Computed values

Within GGA-PBEsol, CsSrBiBr6 (space group P312) (remark: without LO-TO splitting) is found to have a highest optical phonon frequency at Γ of 160 1/cm.
Within SevenNet-0 (machine-learned potential), Ca2WO5 (space group C2) (remark: doubtful: it relaxed to a cell whose proportions differ from the given one's by over 8%; without LO-TO splitting) is found to have a highest optical phonon frequency at Γ of 762 1/cm.
Within PET-OMat-S (machine-learned potential), MoFeRhNi (space group I-4m2) (remark: without LO-TO splitting) is found to have a highest optical phonon frequency at Γ of 246 1/cm.
Within GGA-PBEsol, Au2CuSn3 (space group C2/m) (remark: without LO-TO splitting) is found to have a highest optical phonon frequency at Γ of 208 1/cm.
monoclinic ordered InSe0.75S0.25 (space group P2/m) was studied in PET-OMAD-S+D3(BJ) (machine-learned potential) (remark: without LO-TO splitting), where its highest optical phonon frequency at Γ equals 282 1/cm.
MnPt6Zn5 (space group Cmmm) was studied in MACE-MPA-0 (machine-learned potential) (remark: not the ground state; without LO-TO splitting), where its highest optical phonon frequency at Γ equals 220 1/cm.
Within GGA-PBEsol, CsKNaP (space group P-3m1) (remark: without LO-TO splitting) is found to have a highest optical phonon frequency at Γ of 182 1/cm.
orthorhombic Ni3Cs2Te4 (space group Fmmm) was studied in GGA-PBEsol (remark: without LO-TO splitting), where its highest optical phonon frequency at Γ equals 267 1/cm.
Within MEAM (force field), monoclinic Cu5Pd7 (space group C2/m) (remark: without LO-TO splitting) is found to have a highest optical phonon frequency at Γ of 215 1/cm.
SrPtWO6 (space group P312) was studied in PET-OMAD-S (machine-learned potential) (remark: without LO-TO splitting), where its highest optical phonon frequency at Γ equals 771 1/cm.
Within GGA-PBEsol, monoclinic In3P2As (space group Cc) (remark: without LO-TO splitting) is found to have a highest optical phonon frequency at Γ of 327 1/cm.
Within GGA-PBEsol, monoclinic AlNi2Pt6 (space group C2/m) (remark: without LO-TO splitting) is found to have a highest optical phonon frequency at Γ of 335 1/cm.